Computed values

DFT (r2SCAN) predicts that a (131)-oriented surface of Ca4Ga6O14 [Cmc21] has a surface energy σ of 1.1 J/m^2.
DFT (r2SCAN) gives a (110)-oriented surface of AgCu4Hf [F-43m] a surface energy σ of 1.9 J/m^2.
DFT (PBEsol) gives the (0001) surface of La6IrGa2 [P-62m] a surface energy σ of 0.9 J/m^2.
DFT (PBEsol) gives the (11-23) surface of CuBe4AlO6 [P63/mmc] (remark: may be polar) a surface energy σ of 1.9 J/m^2.
DFT (r2SCAN) gives the (010) surface of Na2SiS3 [Cmc21] a surface energy σ of 0.3 J/m^2.
DFT (r2SCAN) gives a (10-11)-oriented surface of V18Nb18ScYC38 [R-3] a surface energy σ of 2.1 J/m^2.
r2SCAN+rVV10 predicts that a (112)-oriented surface of PtSr4BO3N [P4/nmm] has a surface energy σ of 0.9 J/m^2.
DFT (r2SCAN) gives a (10-13)-oriented surface of PtBaSb [P63/mmc] a surface energy σ of 0.7 J/m^2.
r2SCAN+rVV10 predicts that a (11-23)-oriented surface of ordered In0.8Al0.2As [R3m] (remark: may be polar) has a surface energy σ of 0.8 J/m^2.
DFT (r2SCAN) gives a (10-14)-oriented surface of Ag2Y7CaGeSi6As3 [R3m] a surface energy σ of 1.1 J/m^2.
r2SCAN+rVV10 predicts that the (100) surface of Tl2Cd7Te10 [C2] has a surface energy σ of 0.4 J/m^2.
DFT (r2SCAN) predicts that a (13-40)-oriented surface of WSe [P63/m] has a surface energy σ of 0.0 J/m^2.
DFT (r2SCAN) gives a (13-41)-oriented surface of Co16Nb15TiGe12Si4 [R3m] (NM calculation) a surface energy σ of 2.8 J/m^2.
r2SCAN+rVV10 predicts that a (0001)-oriented surface of Th3Ga3CsTe3 [P-31m] has a surface energy σ of 0.2 J/m^2.
DFT (r2SCAN) gives a (201)-oriented surface of Cu3TmI3Cl3 [C2/m] a surface energy σ of 0.2 J/m^2.
r2SCAN+U gives a (20-21)-oriented surface of Ni2K2Si2O7 [P-31m] a surface energy σ of 0.8 J/m^2.